{"formula": "AcFeSi", "sg": "#129", "xc": "r²SCAN+rVV10", "ρ [g/cm^3]": 7.74, "formation energy ΔE_cp relative to the most competing phases [meV/atom]": 85, "cohesive energy [eV/atom]": 4.91, "electronic density of states at the Fermi level N(E_F) [per eV per atom]": 0.73}
{"formula": "LiBiAc2I6", "sg": "#8", "xc": "r²SCAN+D4", "ΔE_f [eV/atom]": -1.52}
{"formula": "tungsten monoboride", "sg": "#62", "xc": "PBE", "ρ [g/cm^3]": 15.35, "formation energy ΔE_cp relative to the most competing phases [meV/atom]": 28, "cohesive energy [eV/atom]": 7.67, "electronic density of states at the Fermi level N(E_F) [per eV per atom]": 0.44, "experiment": "WB (tetragonal, I41/amd): density = 16 g/cm³ (X-ray density), cohesive energy = 7.73 eV per atom (atomization energy from thermochemical data at 298 K)"}
{"formula": "Th2CTe2", "sg": "#166", "xc": "HSE06+D3", "ΔE_f [eV/atom]": -0.77}
{"formula": "Cs2CdTl7", "sg": "P42/mcm", "xc": "r2SCAN", "ρ [g/cm^3]": 8.30, "formation energy ΔE_cp relative to the most competing phases [meV/atom]": 27, "cohesive energy [eV/atom]": 1.81, "electronic density of states at the Fermi level N(E_F) [per eV per atom]": 0.49}
{"formula": "gallium vanadate", "sg": "#109", "xc": "r²SCAN+rVV10", "computed energy gap [eV]": 0.98}
{"formula": "LaAsO3", "sg": "Pnma", "xc": "HSE06", "computed minimum direct band gap [eV]": 4.34}
{"formula": "RbPaS3", "sg": "#194", "xc": "r²SCAN+rVV10", "ΔE_f [eV/atom]": -1.76}
{"formula": "Pb3Al3SbSi2O14", "sg": "#150", "xc": "r²SCAN+rVV10", "computed energy gap [eV]": 3.40}
{"formula": "CsPdAgAs2", "sg": "#11", "xc": "r2SCAN", "bulk modulus B [GPa]": 16}
{"formula": "Rb2MoSe4", "sg": "#62", "xc": "HSEsol", "ΔE_f [eV/atom]": -0.87}
{"formula": "BaPrNiO4", "sg": "#129", "xc": "r2SCAN", "cell volume per atom [Å3/atom]": 14.5}
{"formula": "Mn4Fe2Zn", "sg": "#139", "xc": "r2SCAN", "ρ [g/cm^3]": 7.05, "formation energy ΔE_cp relative to the most competing phases [meV/atom]": 78, "cohesive energy [eV/atom]": 3.34, "electronic density of states at the Fermi level N(E_F) [per eV per atom]": 0.55}
{"formula": "silver periodate", "sg": "#121", "xc": "r²SCAN+rVV10", "ρ [g/cm^3]": 5.42, "formation energy ΔE_cp relative to the most competing phases [meV/atom]": 203, "cohesive energy [eV/atom]": 2.78, "experiment": "AgIO4 (I41/a): density = 5.57 g/cm³"}
{"formula": "Eu2O2Br", "sg": "#139", "xc": "PBE", "computed energy gap [eV]": 0.00}
{"formula": "gadolinium oxyhydride", "sg": "#62", "xc": "PBE", "largest local moment [Bohr magnetons]": 6.78, "μ_0M [T]": 0.00, "energy advantage of parallel spin alignment over the best alternative arrangement [meV per magnetic atom]": -11}